Computed values

## isolated system of one neutral aluminum atom and one neutral indium atom, lowest electronic state found, relative to the separate atoms
scalar-relativistic r²SCAN results
remark: not checked against measurements
potential energy of interaction with the atoms 0.2 Å apart: 11310.9 eV
potential energy of interaction with the atoms 0.25 Å apart: 6958.2 eV
potential energy of interaction with the atoms 0.3 Å apart: 4614.2 eV
potential energy of interaction with the atoms 0.35 Å apart: 3216.8 eV
potential energy of interaction with the atoms 0.4 Å apart: 2276.1 eV
potential energy of interaction with the atoms 0.45 Å apart: 1634.2 eV

## monoclinic HfO2 [P21/c], In on Hf's site next to N on O's site, charge +4, at a 3-fold site of O, C1 symmetry, local vibrational mode: the 2nd highest of 3, mainly a stretch of O-N
r²SCAN results
remark: its lab check passed, but had no case like this; the structure may be metastable in r2SCAN
ν<sub>harm</sub>(¹⁵N) − ν<sub>harm</sub>(¹⁴N) for isotopic substitution of the defect N: -24.9 cm^-1
¹⁶O → ¹⁸O isotope shift of the harmonic frequency for an O atom 1.29 Å from the defect N atom: -21.8 cm^-1

## (110) surface of molybdenum with a 2×1 superstructure of oxygen in threefold hollows at half-monolayer coverage, C atom (in C2H6Ga; bonded to 3 H and Ga; one of 2 alike) of reacted GaMe3 (split into C2H6Ga (on O) and CH3 (on Mo)), coverage 0.89 per nm²
r²SCAN ΔSCF on r²SCAN+rVV10 geometries results
remark: its lab check passed, but had no case like this; other products may be lower
E<sub>B</sub>(C 1s) (E<sub>F</sub> = 0, calibrated to one experimental line): 283.91 eV

## removal of one hydrogen atom from an isolated SiHI<sub>2</sub> molecule to leave SiI<sub>2</sub>
CCSD(T)//ωB97X-D3(BJ) results
remark: not checked against measurements
bond strength (BDE, 0 K): 2.10 eV

## a free-standing (-111) film of 5 cation layers cut from monoclinic (P21/c) ZrO2, 1×2 cell, bare
PBEsol on r²SCAN+rVV10 geometries results
remark: not checked against measurements
surface energy σ (mean of both faces): 1.1 J/m2
E − E(bulk monoclinic P21/c): 299.6 meV per cation
absolute vacuum-level difference between the two surfaces: 0.00 eV

## cubic In<sub>2</sub>O<sub>3</sub> (Ia-3) doped with 1.9×10²¹ cm⁻³ Nb (6.25% of the In sites), periodic array of neutral dopants, site beside 6 O, at the undoped r2SCAN lattice, site symmetry 2, no spin-orbit coupling
TASK on r²SCAN geometries results
remark: not checked against measurements; another form is close in energy, and other methods may prefer it
mean energy of the third-lowest majority-spin Nb d level in the conduction band (above the valence band edge): 5.40 eV
bottom of the third-lowest majority-spin Nb d level in the conduction band (above the valence band edge): 4.99 eV
top of the third-lowest majority-spin Nb d level in the conduction band (above the valence band edge): 5.82 eV
filling of the third-lowest majority-spin Nb d level in the conduction band: 0.0 %
share on Nb of the third-lowest majority-spin Nb d level in the conduction band: 52 %

## wurtzite GaN, substitutional tin on the gallium site (SnGa)
r²SCAN with HSE06 band edges results
remark: this method missed its lab check
maximum stable charge state: 1 e
lowest value of q among the stable charge states: 0.00 e

## the gas-phase dissociation SF6⁻ → SF5 + F⁻
ωB97M-V//ωB97X-D3(BJ) results
remark: not checked against measurements; unsure, as CCSD(T) disagrees; may be wrong, to judge by measurements
E<sub>diss</sub> at 0 K: 2.48 eV